formula & system & method & remark & Ti–Ti contact density across the film/electrode interface [per nm²] & min. Ti–Ti contact length, film to electrode [Å] & average Ti(film)–Ti(electrode) contact distance [Å] \\
\hline
a shorted capacitor of tetragonal (P4mm) BaTiO3 (001) between TiN(001) electrodes & 17 cation planes thick, ending in TiO2, rock-salt TiN strained to fit the film, abrupt single-domain model, at the interface that the polarization points away from & r²SCAN+rVV10 & not checked against measurements; the electrode is strained by up to 6.1% & 25.4 & 2.93 & 2.93 \\